Crystal; Space group; System; Theory; Remark; Lattice thermal conductivity at 300 K (with only the defect's force-constant change) [W/(m K)]
4H-SiC; P63mc; Zn atom occupying a Si lattice site (ZnSi), polytype 4H, site Si_h, q = -2, N_def = 1E20 cm^-3, carrier scattering excluded, direction-averaged; PBEsol (partly with r2SCAN force constants) + T-matrix and Boltzmann transport; "the same calculation in r2SCAN missed its lab check on dopants that give free carriers; the defect's scattering is probably a little low; from a small supercell, whose images affect the defect strongly"; 304